Computed values

compound & space group & theory & result \\
\hline
Ba4In5GaSi2 & Imm2 & PBEsol & density of states within about 0.4 eV of the Fermi level 0.569 states/eV per atom; highest zone-centre vibration of the computed cell 262.5 cm⁻¹ \\
Hg2SeS & P1 & r2SCAN+D3(BJ) & formation energy -0.3 eV/atom \\